First-principles data

| Formula | Case | Method | Remark | Result |
|---|---|---|---|---|
| dissociation of adsorbed CH₃C(O)O into adsorbed CH₂C(O)O and H on Ru(10-11) | - | RPBE//rev-vdW-DF2 | not checked against measurements | reaction energy at infinite separation of the adsorbed species 0.47 eV |
| clean molybdenum (110) surface | reaction [O]* + MoCl5 → Cl* + [O]MoCl4* at a full inhibitor layer of pivalic acid (bound by tBuCOOH → C5H9O* + O* + ½ H2; 2.6 per nm²), 1.54 nm² cell | r2SCAN+rVV10 | not checked against measurements; other bonds change too | ΔE_r for forming the adsorbed products from the non-interacting reactants -2.15 eV; reaction energy from the separated reactants to the separated products 0.20 eV |